[ωB97M-V/SMD//B3LYP-D4] second intermediate in the cleavage of the Al–N bond of the AlN cluster model Al(OH)F(H₂O)-NHAl(OH)₂(H₂O) by HF₂⁻ in aqueous solution, 3 further explicit waters, etchant at 1 mol/L, a path on which the metal first binds the new group; at this point: with the bond whole and a new group other than water on the metal: Al-N WBO (bond to leaving group) = 0.38, partial charge on the central Al from IAO population analysis = 1.49 e, IAO atomic charge on the departing N atom = -1.05 e